Calculated properties

At the DFT (r2SCAN) level, LiNb$_2$O$_5$ (lithium niobium oxide) (P1) shows a modulus of elasticity in shear of 60 GPa and a Young's modulus E of 156 GPa. At the DFT (r2SCAN) level, Cu$_2$HfGa intermetallic (Fm$\bar{3}$m) shows a modulus of elasticity in shear of 45 GPa and a Young's modulus E of 123 GPa. According to r2SCAN+rVV10, Sc$_5$Ga$_2$Sb (scandium gallium antimonide) (Cmcm) has a modulus of elasticity in shear of 60 GPa and a Young's modulus E of 145 GPa. At the r2SCAN+rVV10 level, AgMg2GaS4 (Pmn21) shows a modulus of elasticity in shear of 20 GPa and a Young's modulus E of 54 GPa. According to r2SCAN+U+rVV10, Li$_4$Co$_3$Sb$_5$O$_{16}$ (Cm) has a modulus of elasticity in shear of 46 GPa and a Young's modulus E of 117 GPa. At the DFT-PBEsol level, Sc$_3$Cu$_4$Si$_4$ (scandium copper silicide) (Immm) shows a modulus of elasticity in shear of 89 GPa and a Young's modulus E of 217 GPa. At the r2SCAN+D4 level, BiSc$_3$Te$_2$ (bismuth scandium telluride) (R$\bar{3}$m) shows a modulus of elasticity in shear of 39 GPa and a Young's modulus E of 98 GPa. At the DFT (r2SCAN) level, quaternary Heusler VFeCoAl shows a modulus of elasticity in shear of 125 GPa and a Young's modulus E of 304 GPa. At the r2SCAN+rVV10 level, NaInSe$_2$ (sodium indium selenide) (I$\bar{4}$2d) shows a modulus of elasticity in shear of 6 GPa and a Young's modulus E of 18 GPa. According to r2SCAN+rVV10, CoGa2S4 (I-4) has a modulus of elasticity in shear of 32 GPa and a Young's modulus E of 80 GPa. According to DFT (r2SCAN), Nb2C (P-3m1) has a modulus of elasticity in shear of 96 GPa and a Young's modulus E of 252 GPa. At the DFT (r2SCAN) level, Ce3Pt3Bi4 (I-43d) (no spin) shows a modulus of elasticity in shear of 40.8 GPa and a Young's modulus E of 107 GPa.